DFT results

Calculations on As on Ga's site near the interface of Al2O3 on As-terminated In0.5Ga0.5As(001) (8.4 Å into the In0.5Ga0.5As from interface 2, the lower As-terminated (001) face of In0.5Ga0.5As against Al2O3, at a site bonded to 4 As) with HSE06 (remark: one site in one model; this method missed its lab check) yield a one third of the trace of the 75As hyperfine tensor A, atom with the most spin, charge state +1 of 231.6 MHz.